Computed values

r²SCAN+rVV10 predicts that a random alloy of PbTeS (S fraction 0.743) in Fm-3m has a mean nearest neighbour distances (Pb–Te) of 3.18 Å and a mean nearest neighbour distances (Pb–S) of 3.01 Å. r2SCAN gives a random alloy of Ti2In0.75Ga0.25N in P6_3/mmc a mean nearest neighbour distances (Ti–In) of 2.94 Å, a mean nearest neighbour distances (Ti–Ga) of 2.90 Å, a mean nearest neighbour distances (In–In) of 3.06 Å, a mean nearest neighbour distances (In–Ga) of 3.03 Å and a mean nearest neighbour distances (Ga–Ga) of 2.99 Å. r²SCAN with HSE06 band edges predicts that K substituting for Rb in rubidium palladium hydride Rb₃PdH₅ in P4/mbm (site 4h at 0.18 0.68 0.5, in equilibrium with the phases into which the crystal would decompose) has a formation energy with Fermi level at valence band top (charge +2) of -2.21 eV, a formation energy with Fermi level at valence band top (charge 0) of -0.02 eV and a formation energy with Fermi level at valence band top (charge -2) of 8.29 eV. r²SCAN+rVV10 predicts that the (1 0 1) facet of tetragonal MgIn2SnAs4 in I-42m (terminated by half a layer of Mg, with As beneath, from the bulk band edges) has an electron affinity of 4.4 eV. r2SCAN gives the (20-1) surface of monoclinic BaIrO3 in C2/m (ending in 2 O (out of IrO2) over Ir) a work function of 4.5 eV. HSE06 gives the (0 1 0) facet of orthorhombic Cs2Al2Si3O10 in Fdd2 (AlO-terminated, with O beneath, from the bulk band edges) an ionization potential of 8.0 eV. r²SCAN with HSE06 band edges gives N_O in monoclinic tricalcium tellurate in P2_1/c (site 4e at 0.17 0.18 0.45, in the growth that favours it most) a formation energy with Fermi level in mid gap of 3.71 eV. r²SCAN+rVV10 with HSE06 band edges gives As_Se in wurtzite cadmium(II) selenide a unpaired electrons (charge +3) of 0.00, a unpaired electrons (charge +1) of 0.00, a unpaired electrons (charge 0) of 1 and a unpaired electrons (charge -1) of 0.00.